Calculated properties

When a threefold-coordinated Ga with a dangling bond, bonded to two As and one O, near the interface of Al2O3 on the Ga-terminated GaAs(001) surface (0.7 Å into the GaAs from interface 1, the upper cation-terminated (001) face of GaAs against Al2O3) is calculated with TASK (remark: one site in one model; a metastable level in HSE06; the same calculation in HSE06 failed its lab check on Si and SiC), the (+1/0) charge transition level above the VBM of GaAs is 1.02 eV and the (0/-1) charge transition level above the VBM of GaAs is 1.19 eV.
We ran r2SCAN on Ga on As's site near the interface of pseudomorphic Al0.25Ga0.75As on GaAs(001) (4.9 Å into the Al0.25Ga0.75As from interface 1, at a site bonded to 1 Al + 3 Ga) (remark: one site in one model; one charge is only metastable; the same calculation in HSE06 missed its lab check) and found that its (+1/0) charge transition level above the VBM of GaAs is -0.11 eV.
When an As DB with three Ga back bonds near the HfO2/(110) GaAs interface (1.1 Å into the GaAs from interface 2, the lower (110) face of GaAs against HfO2) is calculated with HISS (remark: one site in one model; the same calculation in HSE06 failed its lab check on Si and SiC), the (0/-1) charge transition level above the VBM of GaAs is 0.33 eV.